DFT results

PBEsol gives AlGa₃N₂P₂ [No. 35] a cell length a of 7.010 Å, a unit-cell parameter b of 7.041 Å, a lattice parameter c of 4.933 Å, a density of 4.448 g/cc and a mean distance to the closest neighbouring atom of 2.070 Å. PBEsol predicts that CaSnBi2 [P4/mmm] has an E_form of -0.43 eV per atom.